First-principles data

B2 O9 S2 (C2, No. 5), scheme: MBD, parts: layers; HSE06 without dispersion (on r2SCAN+D4's structures); exfoliation energy in HSE06 without a dispersion term -3.3 meV/Å²